formula & space group & case & method & remark & result \\
\hline
LiCd$_{2}$InSe$_{4}$ & #121 & -1.5% biaxial strain parallel to (001) & hybrid DFT (HSE06) & - & atomic volume 27 A^3/atom \\
Sr$_{2}$ZrAu$_{3}$Sb$_{4}$ & #115 & - & AM05 & - & atomic volume 25 A^3/atom \\
CaAgAsS$_{4}$ & #82 & - & DFT-PBEsol & - & E$_{form}$ -0.6 eV per atom \\
Y3MnAl3SiGe & P-6 & spins alternating (0001) planes & DFT (r2SCAN) & - & DOS within ~0.4 eV of E$_{F}$ 0.326 states/eV per atom; largest local magnetic moment (spin contribution) 3.065 μB \\
Ca2MnO4 & I4/mmm & - & hybrid DFT (HSE06) & not the ground state; doubtful: it includes the strain energy of another functional's geometry & E$_{form}$ -2.5 eV per atom \\
GaSeO & #1 & - & DFT (r2SCAN) & - & ν (Hill average) 0.336; polycrystalline P-wave velocity 4.281 km/s; S-wave velocity of the polycrystalline material 2.128 km/s; elastic-constant Debye temperature T$_{D}$ 277.8 K \\
Ca$_{2}$Ga$_{2}$O$_{5}$ & #46 & +2% biaxial strain parallel to (001) & HSEsol & - & theoretical E$_{g}$^dir 3.456 eV \\
MoOBrCl$_{3}$ & #1 & - & r²SCAN0 & - & theoretical energy band gap 2.6 eV \\
C2F6S & P21/m & - & rev-vdW-DF2 & - & atomic volume 13 A^3/atom \\
Pb3Cl2Br4 & P-3m1 & on the lattice of Sn3Cl2Br4 & r²SCAN+rVV10 & - & ⟨d$_{NN}$⟩ 2.965 Å; Pb-site bond length averaged over the 6 nearest neighbours 2.980 Å \\
ZrVSi & #189 & - & hybrid DFT (HSE06) & doubtful & E$_{form}$ -0.9 eV per atom \\
Hf$_{2}$Ir$_{2}$CoNiAl$_{2}$ & #115 & - & PBEsol+DMFT & - & maximum dynamically screened moment of a d shell in the paramagnetic state 0.734 μB; highest instantaneous on-site magnetic moment of the d electrons 1.527 μB; quasiparticle mass renormalization 1.836 \\